Computed values

Calculations on the gas-phase reaction Mo(CO)5(PF3) → Mo(CO)5 + PF3 with a collision-limit estimate on r²SCAN-D4//PBE0-D3(BJ) (remark: not checked against measurements) yield a log10 of the upper-bound first-order rate constant (s⁻¹) in the high-pressure limit at 200 °C of 0.9, a log10 of the upper-bound first-order rate constant (s⁻¹) in the high-pressure limit at 300 °C of 3.9 and a log10 of the upper-bound first-order rate constant (s⁻¹) in the high-pressure limit at 400 °C of 5.9.

With HSE06-D3(BJ)//r²SCAN+rVV10, we obtain for the reaction [CHO2]* + MoO2Cl2 → Cl* + [CHO2]MoO2Cl at a full inhibitor layer of HCOOH (bound by HCOOH + NH2* → CHO2* + NH3; 4.3 per nm²), less one molecule per cell, on amorphous Si3N4 surface with 4.3 NH2 nm⁻² and 4.3 NH nm⁻² (1.16 nm² surface unit cell) (remark: not checked against measurements; its edge-sharing tetrahedra may be unusually reactive; one patch of a glass that a learned potential made; the slab has a lower form) an adsorbed-product state energy with respect to the isolated reactants of -0.26 eV.

Calculations on IrH(PF3)4 adsorbed on Ir(111) precovered with 5.0 O per nm² (1.61 nm² cell) with RPBE//rev-vdW-DF2 (remark: the same calculation in rev-vdW-DF2 missed its lab check on clean surfaces) yield an adsorption energy E_ads (negative = bound) of 0.45 eV.

Calculations on an inhibitor layer of aniline (bound by aniline + Cl* → C6H6N* + HCl) on α-cristobalite SiO2(101) with 4.9 Cl per nm² (1.63 nm² cell) with r²SCAN+rVV10 (remark: this method missed its lab check on layers' densities and losses; this layer may not form) yield a reaction energy per added molecule from 3.7 to 4.3 per nm² of -0.08 eV and a reaction energy per added molecule from 4.3 to 4.9 per nm² of -0.12 eV.

Calculations on the gas-phase reaction MoO2Br2 + SiH3OH → MoO(OSiH3)(OH)Br2 (second reactant: a molecular model of a lone silanol, in its smallest model; surface modeled: silica) with ωB97X-D3(BJ) yield an entropy change of the reaction at 298 K and 1 bar of -161.3 J/(mol K) and a ΔZPE of reaction of 5.2 kJ/mol.

Calculations on the surface dissociation step CHCC* + * → CCC* + H* on Al/Co-terminated CoAl(110) with harmonic transition-state theory on optB88-vdW//rev-vdW-DF2 (remark: the same calculation in rev-vdW-DF2 missed its lab check on barriers; the program warned about an electronic state) yield a 200 °C forward rate constant, log10(k/s⁻¹) of 6.4, a 300 °C forward rate constant, log10(k/s⁻¹) of 7.6, a 400 °C forward rate constant, log10(k/s⁻¹) of 8.5 and a log10(k_rev/s⁻¹) at 300 °C, per site at unit coverages of 5.9.

With optB88-vdW//r²SCAN+rVV10, we obtain for the reaction O-H* + Ru(tmm)(CO)3 → O-Ru(CO)3(tmm·H)* (Ru(tmm)(CO)3 = tricarbonyl(trimethylenemethane)ruthenium) at a full inhibitor layer of ethanol (bound by EtOH + OH* → C2H5O* + H2O; 5.4 per nm²), less one molecule per cell, on amorphous Al2O3 surface bearing 7.2 OH groups per nm² (1.11 nm² surface unit cell) (remark: not checked against measurements; one patch of a glass that a learned potential made; the slab has a lower form) a ΔE‡ relative to the separated reactants of 1.86 eV, an activation barrier relative to the adsorbed state of 2.80 eV, a change in transition-state energy on inhibition, inhibited minus uninhibited, most favourable site on each surface of 1.47 eV and an adsorbed-product state energy with respect to the isolated reactants of 1.22 eV.

Calculations on (Zn, Ta) co-doped layered hexagonal GaN with 4.17% Zn and 2.08% Ta on the cation sites, layers held flat (no applied stress, one SQS realization with cell contents Ga45Zn2TaN48) with PBEsol (remark: not checked against measurements) yield a lattice parameter a of 3.313 Å and a cell length c of 4.736 Å.

With r²SCAN, we obtain for a F dopant on a C site in 3C-silicon carbide (charge state +3) a F off-site displacement Δr of 0.20 Å.

With DD-r²SCAN, we obtain for Mn on Si's site in diamond cubic Si (space group Fd-3m) (net spin 2 μB at charge +1 and 3 μB at charge 0) (remark: may be a broken-symmetry spin state; from an extrapolated curve; such barriers missed their lab check, and real ones can be far lower) an electron capture barrier E_b (classical, CCD, initial charge state q = +1) of 1.80 eV and an E_b,p (classical, CC diagram, q = 0 before capture) of 0.07 eV.

With CCSD(T)//ωB97X-D3(BJ), we obtain for the gas-phase dissociative ionization e⁻ + GeMe2Br → GeMe2⁺ + Br + 2 e⁻ (remark: not checked against measurements) a 0 K thermochemical limit for the reaction of 10.46 eV.

Calculations on the reaction Mo(CO)6 → Mo(CO)5* + CO on m-ZrO2(-111) hydroxylated with 4.5 bridging OH nm⁻² (1.33 nm² surface unit cell, gas-phase pressure of 10 Pa) with transition-state theory on rev-vdW-DF2//r²SCAN+rVV10 (remark: this method missed its lab check on sticking probabilities) yield an Arrhenius activation energy at 250 °C, relative to the adsorbed state of 1.05 eV, a log10 of the forward rate constant from the adsorbed state (s⁻¹) at 250 °C of 2.5, a log10(k_−1/s⁻¹) for the reverse step at 250 °C of 7.3 and a lg of the reactive collision probability at the surface at 250 °C of -10.7.

With r²SCAN, we obtain for a freestanding 3.96-nm-thick (110)-oriented thin film of copper dialuminide (space group I4/mcm) ([001] transport at 300 K, 37-atomic-layer slab with two Al-terminated surfaces, each cleaved 1.35 Å above the underlying Al layer) (remark: not checked against measurements) a ballistic conductance per unit width G/W of 42.2 G₀/nm, a conductance per unit cross-section in the ballistic limit of 0.827 ×10¹⁵ S/m², a specific ballistic conductance (G/A) divided by its bulk value of 0.742 and an electrical conductivity normalized to the bulk value for the same constant relaxation time of 0.628.

With r²SCAN+rVV10, we obtain for a single Cu adatom on W(211) (remark: this method missed its lab check on metal adatoms; the program warned about an electronic state; the slab's magnetism may be an artefact) an adsorption energy referenced to the isolated gas-phase atom (negative if bound) of -4.311 eV.

With a mean-field microkinetic model on rev-vdW-DF2 (worse than guessing on published processes), we obtain for thermal ALD of Rh on Rh(111) using CpRh(C2H4)2 followed by NH3 (doses: 10 Pa for 2 s then 100 Pa for 10 s, with 5 s purges) (remark: this model missed its lab check; the model has no sink for the precursor's carbon, so any that stays limits growth; no sign that the precursor is stable; rests on which adsorbates are assumed to crowd each other; the precursor may go on decomposing, so the real window may end far lower; the film may be impure) a maximum ALD window temperature in a 50–400 °C scan of 400 °C.

Calculations on the gas-phase reaction TaF5 + H2S → TaF4(SH) + HF with transition-state theory on CCSD(T)//PBE0-D3(BJ) (remark: not checked against measurements; the saddle lies below the separated products; the barrier from the reactants' complex may be much higher) yield a common logarithm of the pseudo-unimolecular rate constant in s⁻¹ at 200 °C with the co-reactant at 100 Pa of -2.1, a common logarithm of the pseudo-unimolecular rate constant in s⁻¹ at 300 °C with the co-reactant at 100 Pa of -1.3 and a common logarithm of the pseudo-unimolecular rate constant in s⁻¹ at 400 °C with the co-reactant at 100 Pa of -0.6.

Calculations on a N dopant on an O site in B4 zinc(II) oxide (total spin moment of 1 μB in the 0 charge state and 0 μB in the -1 charge state) with HISS + one-dimensional multiphonon theory with HSE06 coupling (remark: this level is far from its measurements; from an extrapolated curve; other routes probably dominate; near or past the s-wave limit, so it only shows fast capture; depends on where the coupling is taken; such values missed their lab check badly, and real capture can be far faster) yield a hole capture cross section by direct multiphonon emission at 300 K for the defect in charge state -1 of 3.1e-18 cm².

With r²SCAN+rVV10, we obtain for a supported Au_2 cluster on bare TiN(100) (unreacted with the surface) (remark: this method missed its lab check; the program warned about an electronic state) an energy of the heaped or upright form less the flat-lying form of 0.81 eV.

Calculations on a surface Hf atom (bonded to 6 O, and to Cl of the adsorbate; 1.2 Å below the adsorbate-free surface's top heavy atom; one of 2 alike) beside reacted BCl3 (split into BCl2 (on Hf and O) and Cl (on Hf)) on clean monoclinic HfO2(001) surface (adsorbed at an areal density of 0.95/nm²) with r²SCAN ΔSCF on r²SCAN+rVV10 geometries (remark: its lab check passed, but had no case like this; the surface is metastable, as it has a lower form; its calibration, in a metal, may not carry over; other products may be lower; less sure for a transition metal in a compound) yield a Hf 4f7/2 core ionization energy (relative to the vacuum level of the surface with no adsorbate, calibrated using one experimental peak) of 22.21 eV.

Calculations on the entrance-channel complex of the gas-phase MoO2F2 + Al(CH3)2Cl → MoO2ClF + Al(CH3)2F exchange reaction (multiplicity = 1) with PBE0-D3(BJ)//ωB97X-D3(BJ) (remark: not checked against measurements) yield an enthalpy minus the summed enthalpies of the isolated reactants, all at 298 K of -92.5 kJ/mol.

With scalar-relativistic r²SCAN, we obtain for an isolated system of one neutral hydrogen atom and one neutral selenium atom (lowest-lying state found, rV(r)/(Z_1Z_2) in atomic units) (remark: not checked against measurements) a V(r)/[Z₁Z₂e²/(4πε₀r)] at a separation of 1.2 Å of -0.00538.

Calculations on aqueous complex formation ([Pb(H2O)6]^2+ + HPO4^2- = [Pb(HPO4)(H2O)3] + 3 H2O) (ligand, in any protonation state: phosphate) with PBE0-D3(BJ)/SMD//B3LYP-D4 with 12 explicit outer waters (remark: the same calculation in ωB97M-V/SMD missed its lab check; the method's mean absolute error on like measurements is 2.2 log units) yield a log₁₀ K_bind (25 °C) of 6.5.

Calculations on the abstraction reaction WF6 + CH3 → WF5 + CH3F in the gas phase with CCSD(T)//ωB97X-D3(BJ) (remark: the same calculation in ωB97M-V missed its lab check on activation energies; strong spin-orbit coupling is left out; its basis overbinds saddles with such heavy atoms, so the barrier is probably too low) yield an enthalpy of the doublet transition state relative to the separated reactants at 298 K of 92.9 kJ/mol.

With RPBE ΔSCF on r²SCAN+rVV10 geometries, we obtain for a surface Mo atom (bonded to 10 Mo, and to Si of the adsorbate; level with the adsorbate-free surface's top heavy atom; one of 2 alike) beside reacted SiH2 (split into SiH (on Mo) and H (on Mo)) on clean (110) surface of molybdenum (adsorbed at an areal density of 0.89/nm²) (remark: its lab check passed, but had no case like this; other products may be lower) a binding energy of the Mo 3d5/2 photoemission line (zero at the Fermi level, calibrated using one measured line) of 227.58 eV and a Mo 3d5/2 CLS relative to the substrate component of -0.31 eV.